Computed values

intermetallic SrAu4Zn2Al (space group No. 166) was studied in DFT (r2SCAN), where its electrons per atom (filled shells, Au 5d) equals 9.7, its band centre from the Fermi level (filled shells, Au 5d) equals -5.05 eV, its electrons per atom (filled shells, Zn 3d) equals 10, its band centre from the Fermi level (filled shells, Zn 3d) equals -7.59 eV, its electrons per atom (filled shells, Al 3p) equals 2.7 and its band centre from the Fermi level (filled shells, Al 3p) equals -4.57 eV.
the barium praseodymium zinc sulfide BaPr2ZnS5 (space group No. 140) was studied in DFT (r2SCAN), where its electrons per atom (filled shells, Ba 5p) equals 6.0, its band centre from the valence band top (filled shells, Ba 5p) equals -12.43 eV, its electrons per atom (filled shells, Pr 5d) equals 1.8, its electrons per atom (filled shells, Zn 3d) equals 10, its band centre from the valence band top (filled shells, Zn 3d) equals -6.52 eV and its electrons per atom (filled shells, S 3p) equals 5.0.
the titanium nickel silicide TiNi12Si3 (space group No. 123) was studied in DFT (r2SCAN), where its electrons per atom (filled shells, Ti 3d) equals 3.0, its band centre from the Fermi level (filled shells, Ti 3d) equals -2.86 eV, its electrons per atom (filled shells, Ni 3d) equals 8.9, its band centre from the Fermi level (filled shells, Ni 3d) equals -2.17 eV, its electrons per atom (filled shells, Si 3p) equals 3.0 and its band centre from the Fermi level (filled shells, Si 3p) equals -5.11 eV.
Sc2PtSi2 (space group P4/mbm) was studied in DFT (r2SCAN), where its electrons per atom (filled shells, Sc 3d) equals 2.0, its band centre from the Fermi level (filled shells, Sc 3d) equals -2.04 eV, its electrons per atom (filled shells, Pt 5d) equals 8.9, its band centre from the Fermi level (filled shells, Pt 5d) equals -4.42 eV, its electrons per atom (filled shells, Si 3p) equals 3.1 and its band centre from the Fermi level (filled shells, Si 3p) equals -3.81 eV.
Within r2SCAN+U+rVV10, the copper cobalt chloride CuCoCl3 (space group No. 12) is found to have an electrons per atom (filled shells, Cu 3d) of 9.8, a band centre from the valence band top (filled shells, Cu 3d) of -0.86 eV, an electrons per atom (filled shells, Co 3d) of 7.3, a band centre from the valence band top (filled shells, Co 3d) of -4.80 eV, an electrons per atom (filled shells, Cl 3p) of 5.6 and a band centre from the valence band top (filled shells, Cl 3p) of -4.51 eV.
the lanthanum manganese nitride La2MnN3 (space group No. 71) was studied in DFT (r2SCAN), where its electrons per atom (filled shells, La 5d) equals 1.5, its band centre from the valence band top (filled shells, La 5d) equals -2.16 eV, its electrons per atom (filled shells, La 4f) equals 0.2, its band centre from the valence band top (filled shells, La 4f) equals -1.43 eV, its electrons per atom (filled shells, Mn 3d) equals 5.1 and its band centre from the valence band top (filled shells, Mn 3d) equals -3.12 eV.
ScZrRuAg (space group P4mm) was studied in DFT (r2SCAN), where its electrons per atom (filled shells, Sc 3d) equals 1.8, its band centre from the Fermi level (filled shells, Sc 3d) equals -2.09 eV, its electrons per atom (filled shells, Zr 4d) equals 3.0, its band centre from the Fermi level (filled shells, Zr 4d) equals -2.45 eV, its electrons per atom (filled shells, Ru 4d) equals 7.4 and its band centre from the Fermi level (filled shells, Ru 4d) equals -2.61 eV.
KOs(PO4)2 (space group No. 148) was studied in DFT (r2SCAN), where its electrons per atom (filled shells, K 3p) equals 6.0, its band centre from the valence band top (filled shells, K 3p) equals -11.59 eV, its electrons per atom (filled shells, Os 5d) equals 5.3, its band centre from the valence band top (filled shells, Os 5d) equals -4.60 eV, its electrons per atom (filled shells, P 3p) equals 1.1 and its band centre from the valence band top (filled shells, P 3p) equals -6.01 eV.